Calculated properties

Q: What does AMSET without the carriers' screening of phonons (r²SCAN's bands fitted to HSE06's, with spin-orbit coupling) give for K2ZnSnTe4 (space group I-42m, no. 121)?
A: The Fröhlich scattering fraction for holes in the impurity-free crystal at 900 K is 96 %, the thermoelectric power factor (PF) anisotropy ratio, best/worst axis, with hole doping optimized for the best axis (AMSET, T = 900 K) is 1.6, the AMSET best-axis power factor S²σ at optimal hole doping at 900 K is 14.9 μW/(cm K²), the AMSET-predicted p-type electrical conductivity at a carrier density of 10¹⁹ cm⁻³ and T = 900 K is 8 S/cm and the hole mobility at p = 10¹⁹ cm⁻³ and 900 K (AMSET) is 5 cm² V⁻¹ s⁻¹.

Task: estimate the AMSET without the carriers' screening of phonons (r²SCAN's bands fitted to HSE06's, with spin-orbit coupling) result for Mg8ZnN6 (space group P63/mcm, no. 193).
Answer: Fröhlich scattering fraction for holes in the impurity-free crystal at 900 K 95 %, thermoelectric power factor (PF) anisotropy ratio, best/worst axis, with hole doping optimized for the best axis (AMSET, T = 900 K) 22.6, AMSET best-axis power factor S²σ at optimal hole doping at 900 K 9.6 μW/(cm K²), AMSET-predicted p-type electrical conductivity at a carrier density of 10¹⁹ cm⁻³ and T = 900 K 2 S/cm and hole mobility at p = 10¹⁹ cm⁻³ and 900 K (AMSET) 1 cm² V⁻¹ s⁻¹

Task: estimate the AMSET without the carriers' screening of phonons (r²SCAN's bands fitted to HSE06's, with spin-orbit coupling) result for BaZn2Si2O7 (space group Cmcm, no. 63).
Answer: Fröhlich scattering fraction for holes in the impurity-free crystal at 900 K 100 %, thermoelectric power factor (PF) anisotropy ratio, best/worst axis, with hole doping optimized for the best axis (AMSET, T = 900 K) 5.7, AMSET best-axis power factor S²σ at optimal hole doping at 900 K 1.0 μW/(cm K²), AMSET-predicted p-type electrical conductivity at a carrier density of 10¹⁹ cm⁻³ and T = 900 K 0.00 S/cm and hole mobility at p = 10¹⁹ cm⁻³ and 900 K (AMSET) 0.0 cm² V⁻¹ s⁻¹

Task: estimate the AMSET without the carriers' screening of phonons (r²SCAN's bands fitted to HSE06's, with spin-orbit coupling) result for LaAgOS (space group P4/nmm, no. 129).
Answer: Fröhlich scattering fraction for holes in the impurity-free crystal at 900 K 99 %, thermoelectric power factor (PF) anisotropy ratio, best/worst axis, with hole doping optimized for the best axis (AMSET, T = 900 K) 4.5, AMSET best-axis power factor S²σ at optimal hole doping at 900 K 5.9 μW/(cm K²), AMSET-predicted p-type electrical conductivity at a carrier density of 10¹⁹ cm⁻³ and T = 900 K 3 S/cm and hole mobility at p = 10¹⁹ cm⁻³ and 900 K (AMSET) 2 cm² V⁻¹ s⁻¹

Q: What does AMSET without the carriers' screening of phonons (r²SCAN's bands fitted to HSE06's, with spin-orbit coupling) give for Rb2MgSiTe4 (space group I-42m)?
A: The Fröhlich scattering fraction for holes in the impurity-free crystal at 900 K is 93 %, the thermoelectric power factor (PF) anisotropy ratio, best/worst axis, with hole doping optimized for the best axis (AMSET, T = 900 K) is 1.3, the AMSET best-axis power factor S²σ at optimal hole doping at 900 K is 3.9 μW/(cm K²), the AMSET-predicted p-type electrical conductivity at a carrier density of 10¹⁹ cm⁻³ and T = 900 K is 3 S/cm and the hole mobility at p = 10¹⁹ cm⁻³ and 900 K (AMSET) is 2 cm² V⁻¹ s⁻¹.

Q: What does AMSET without the carriers' screening of phonons (r²SCAN's bands fitted to HSE06's, with spin-orbit coupling) give for olivine-type Mg2GeSe4?
A: The Fröhlich scattering fraction for holes in the impurity-free crystal at 900 K is 97 %, the thermoelectric power factor (PF) anisotropy ratio, best/worst axis, with hole doping optimized for the best axis (AMSET, T = 900 K) is 3.3, the AMSET best-axis power factor S²σ at optimal hole doping at 900 K is 6.3 μW/(cm K²), the AMSET-predicted p-type electrical conductivity at a carrier density of 10¹⁹ cm⁻³ and T = 900 K is 3 S/cm and the hole mobility at p = 10¹⁹ cm⁻³ and 900 K (AMSET) is 2 cm² V⁻¹ s⁻¹.

Q: What does AMSET without the carriers' screening of phonons (r²SCAN's bands fitted to HSE06's, with spin-orbit coupling) give for Ba3Sc(CO3)F7 (space group Cmcm, no. 63)?
A: The Fröhlich scattering fraction for holes in the impurity-free crystal at 900 K is 81 %, the thermoelectric power factor (PF) anisotropy ratio, best/worst axis, with hole doping optimized for the best axis (AMSET, T = 900 K) is 20.3, the AMSET best-axis power factor S²σ at optimal hole doping at 900 K is 0.1 μW/(cm K²), the AMSET-predicted p-type electrical conductivity at a carrier density of 10¹⁹ cm⁻³ and T = 900 K is 0.00 S/cm and the hole mobility at p = 10¹⁹ cm⁻³ and 900 K (AMSET) is 0.0 cm² V⁻¹ s⁻¹.

Q: What does AMSET without the carriers' screening of phonons (r²SCAN's bands fitted to HSE06's, without spin-orbit coupling) give for Sc2GeI2 (space group R-3m, no. 166) (temperature: 900, bands: hse06, carriers: holes, doping: 19)?
A: The Fröhlich scattering fraction for holes in the impurity-free crystal at 900 K is 87 %, the inverse hole lifetime due to polar phonons in the impurity-free crystal at 900 K is 175.3 per ps, the AMSET-predicted p-type electrical conductivity at a carrier density of 10¹⁹ cm⁻³ and T = 900 K is 90 S/cm and the S (AMSET, p = 10¹⁹ cm⁻³, T = 900 K) is -53 uV/K.

Q: What does AMSET without the carriers' screening of phonons (r²SCAN's bands fitted to HSE06's, with spin-orbit coupling) give for LaAg3S3 (space group R-3)?
A: The Fröhlich scattering fraction for holes in the impurity-free crystal at 900 K is 97 %, the thermoelectric power factor (PF) anisotropy ratio, best/worst axis, with hole doping optimized for the best axis (AMSET, T = 900 K) is 1.1, the AMSET best-axis power factor S²σ at optimal hole doping at 900 K is 7.0 μW/(cm K²), the AMSET-predicted p-type electrical conductivity at a carrier density of 10¹⁹ cm⁻³ and T = 900 K is 3 S/cm and the hole mobility at p = 10¹⁹ cm⁻³ and 900 K (AMSET) is 2 cm² V⁻¹ s⁻¹.

Task: estimate the AMSET without the carriers' screening of phonons (r²SCAN's bands fitted to HSE06's, with spin-orbit coupling) result for MgB4 (space group Pnma).
Answer: Fröhlich scattering fraction for holes in the impurity-free crystal at 900 K 99 %, thermoelectric power factor (PF) anisotropy ratio, best/worst axis, with hole doping optimized for the best axis (AMSET, T = 900 K) 2.5, AMSET best-axis power factor S²σ at optimal hole doping at 900 K 13.6 μW/(cm K²), AMSET-predicted p-type electrical conductivity at a carrier density of 10¹⁹ cm⁻³ and T = 900 K 57 S/cm and hole mobility at p = 10¹⁹ cm⁻³ and 900 K (AMSET) 35 cm² V⁻¹ s⁻¹

Q: What does AMSET without the carriers' screening of phonons (r²SCAN's bands fitted to HSE06's, with spin-orbit coupling) give for Si2BP (space group I-42d, no. 122)?
A: The Fröhlich scattering fraction for holes in the impurity-free crystal at 900 K is 76 %, the thermoelectric power factor (PF) anisotropy ratio, best/worst axis, with hole doping optimized for the best axis (AMSET, T = 900 K) is 1.0, the AMSET best-axis power factor S²σ at optimal hole doping at 900 K is 94.9 μW/(cm K²), the AMSET-predicted p-type electrical conductivity at a carrier density of 10¹⁹ cm⁻³ and T = 900 K is 106 S/cm and the hole mobility at p = 10¹⁹ cm⁻³ and 900 K (AMSET) is 66 cm² V⁻¹ s⁻¹.

Q: What does AMSET without the carriers' screening of phonons (r²SCAN's bands fitted to HSE06's, with spin-orbit coupling) give for Li2SrSiO4 (space group P3121, no. 152)?
A: The Fröhlich scattering fraction for holes in the impurity-free crystal at 900 K is 96 %, the thermoelectric power factor (PF) anisotropy ratio, best/worst axis, with hole doping optimized for the best axis (AMSET, T = 900 K) is 1.2, the AMSET best-axis power factor S²σ at optimal hole doping at 900 K is 0.8 μW/(cm K²), the AMSET-predicted p-type electrical conductivity at a carrier density of 10¹⁹ cm⁻³ and T = 900 K is 0.00 S/cm and the hole mobility at p = 10¹⁹ cm⁻³ and 900 K (AMSET) is 0.0 cm² V⁻¹ s⁻¹.